Simulation summary

Compound; Case; Theory; Remark; Result
amorphous InGaZnO4; "O atom (bonded to 1 In, 1 Ga and 2 Zn; 3.44 Å from the defect) at an O vacancy (charge 0; the missing O was bonded to 3 In and 1 Ga; nearest metals In at 1.8 Å, In at 2.0 Å, In at 2.2 Å, Ga at 2.4 Å and Ga at 3.3 Å)"; HSE06 on r2SCAN geometries; "such values missed their lab check; a learned potential made the glass"; C_Q(¹⁷O) -0.35 MHz
amorphous oxide of In and Zn in the atomic ratio 1:3; O atom (bonded to 1 In and 3 Zn at 1.96 to 2.14 Å), defect-free, melt-quenched sample 2; LAK on r2SCAN geometries; "such values missed their lab check; a learned potential made the glass"; C_Q(¹⁷O) -1.34 MHz
amorphous In-Ga-Zn-O (In:Ga:Zn = 1:3:2); "O atom (bonded to 1 In and 2 Ga; 2.09 Å from the defect) at an O vacancy (charge +2; the missing O was bonded to 2 In and 1 Zn; nearest metals In at 2.2 Å, In at 2.5 Å, Zn at 2.7 Å, Ga at 3.4 Å and Ga at 3.5 Å)"; HSE06 on r2SCAN geometries; "such values missed their lab check; a learned potential made the glass; includes a lasting rearrangement of the glass"; C_Q(¹⁷O) 5.12 MHz
amorphous In-Ga-Zn oxide (In:Ga:Zn = 2:1:1); "O atom (bonded to 1 In, 1 Ga and 1 Zn; 2.65 Å from the defect) at an O vacancy holding two H (charge +2; as one H on metal and a hydroxyl; the missing O was bonded to 2 In and 2 Zn; nearest metals Zn at 1.9 Å, In at 2.2 Å, In at 2.2 Å, Zn at 2.6 Å and Zn at 3.5 Å)"; DFT-r2SCAN; "such values missed their lab check; a learned potential made the glass"; "C_Q(¹⁷O) 4.67 MHz; asymmetry η_Q of the quadrupole coupling tensor 0.25"